First-principles data

tetragonal ScLaSi (space group I4/mmm), (100) face, 8.7 Å thick / SevenNet-0 (machine-learned potential) / γ_surf: 0.97 J m⁻²
orthorhombic MoW2 (space group Cmme), (110) face, 5.1 Å thick / EAM (force field) / γ_surf: 2.85 J m⁻²
orthorhombic ordered W0.5Mo0.5 (space group Pmm2), (010) face, 15.6 Å thick / EAM (force field) / γ_surf: 2.39 J m⁻²
rhombohedral CrCuSe2 (space group R3m), (11-20) face, 3.6 Å thick / MACE-MPA-0 (machine-learned potential) / γ_surf: 0.34 J m⁻²
vacancy-ordered double perovskite PdRb2Cl6, (111) face, 22.7 Å thick / vdW-DF (remark: doubtful: it includes the strain energy of another functional's geometry) / γ_surf: 0.21 J m⁻²
rutile HfO2, (001) face, 6.4 Å thick / PBE (remark: doubtful: it includes the strain energy of another functional's geometry) / γ_surf: 1.53 J m⁻²
Cu2O (space group Pn-3m), (111) surface, 7.3 Å film / MACE-MPA-0+D3(BJ) (machine-learned potential) / γ_surf: 1.18 J m⁻²
wurtzite BP (space group P63mc), (10-10) surface, 8.3 Å film / PET-OMat-S (machine-learned potential) / γ_surf: 1.56 J m⁻²
Ge3C (space group P-4m2), (100) surface, 5.4 Å film / PBEsol / γ_surf: 1.10 J m⁻²
wurtzite CdTe (space group P63mc), (10-10) surface, 4.0 Å film / PBE / γ_surf: 0.16 J m⁻²
cubic Ag3Ta (space group Pm-3m), (111) face, 7.2 Å thick / SevenNet-l3i5 (machine-learned potential) / γ_surf: 0.93 J m⁻²
monoclinic Al3Ga2P4As (space group Cm), (010) face, 7.8 Å thick / PBE (remark: doubtful: it includes the strain energy of another functional's geometry) / γ_surf: 0.79 J m⁻²
trigonal Al3NbTi2 (space group P-3m1), (10-10) face, 15.6 Å thick / LDA (remark: doubtful: it includes the strain energy of another functional's geometry) / γ_surf: 2.16 J m⁻²
monoclinic Al5Ni3Fe2 (space group C2/m), (010) face, 4.0 Å thick / EAM (force field) / γ_surf: 1.21 J m⁻²
CdH2 (space group Fm-3m), (111) surface, 11.7 Å film / r2SCAN (remark: doubtful: the cells may differ in a second way, such as a distortion that only some of them made, so their differences needn't come from the stated change) / γ_surf: -0.28 J m⁻²
SiC (space group R-3m), (11-20) surface, 10.8 Å film / PBEsol / γ_surf: 2.62 J m⁻²; vs observed: SiC (phase not stated): mean surface energy = 2.8 J/m² (ceramic)
B1 LaP, (001) face, 18.1 Å thick / PET-OMat-S (machine-learned potential) / γ_surf: 0.59 J m⁻²
hexagonal TiS (space group P6_3/mmc), (10-10) face, 8.3 Å thick / PBE (remark: doubtful: it includes the strain energy of another functional's geometry) / γ_surf: 1.20 J m⁻²
trigonal Cd2BaSb2 (space group P-3m1), (10-11) face, 3.7 Å thick / PET-MAD-S 1.6 (machine-learned potential) / γ_surf: 0.37 J m⁻²
orthorhombic VTiO4 (space group Cmmm), (100) face, 12.9 Å thick / PBE (remark: doubtful: it includes the strain energy of another functional's geometry) / γ_surf: 0.21 J m⁻²
Au2In3Sn (space group R-3m), (10-11) surface, 4.0 Å film / vdW-DF-C09 (remark: doubtful: it includes the strain energy of another functional's geometry) / γ_surf: 0.90 J m⁻²
CsCrCl3 (space group C2/m), (010) surface, 14.2 Å film / PBEsol (remark: not the ground state) / γ_surf: 0.16 J m⁻²
orthorhombic Fe2ThCSi (space group Cmcm), (100) face, 7.7 Å thick / r2SCAN (remark: doubtful: it includes the strain energy of another functional's geometry) / γ_surf: 2.17 J m⁻²
anatase-type ZrO2 (space group I41/amd), (001) surface, 16.2 Å film / PBE / γ_surf: 1.11 J m⁻²; vs observed: ZrO2 (monoclinic, P21/c): mean surface energy = 3.4 J/m² (surface enthalpy, anhydrous surface, averaged over facets, calorimetry on nanoparticles)